When CaSr2BaSe2S2 (P2/m, no. 10) is calculated with HSE (remark: doubtful: it includes the strain energy of another functional's geometry), the ΔE_mix vs. P2/m BaSr2CaSe4 and P2/m BaSr2CaS4 is 23.69 meV/atom.